| Compound | Symmetry | Functional | States at the Fermi level per eV per atom of its element (Hf 5d) | States at the Fermi level per eV per atom of its element (Co 3d) | States at the Fermi level per eV per atom of its element (In 5s) | States at the Fermi level per eV per atom of its element (In 5p) |
|---|---|---|---|---|---|---|
| CoHfIn5 | P4/mmm, no. 123 | DFT (r2SCAN) | 0.72 | 0.79 | 0.055 | 0.17 |